Simulation summary

KAuS2 (P4/mbm, #127) by r2SCAN+rVV10 -> hole effective mass in the ab plane 1.8 mₑ, mh* (∥ c) 2.8 mₑ
Mg12ZnIn3 (P4/mmm) by DFT-r2SCAN -> reflectance at 450 nm 84 %, reflectance at 550 nm 81 %, reflectance at 633 nm 86 %, reflectance at 650 nm 86 %
KTlIn2Cl8 (I-4) by r2SCAN+rVV10 -> number of 3p electrons per potassium atom in filled states 6.0, barycentre of the filled part of the K 3p band referenced to the valence band edge Ev -11.47 eV, number of 6s electrons per thallium atom in filled states 2.0, barycentre of the filled part of the Tl 6s band referenced to the valence band edge Ev -2.29 eV, number of 6p electrons per thallium atom in filled states 0.7, number of 5s electrons per indium atom in filled states 0.8
Li3Mn4PaO12 (Im-3, #204) by r2SCAN+U -> VBM offset between the two spin channels 0.21 eV, E_CBM(opposite spin) − E_CBM 0.61 eV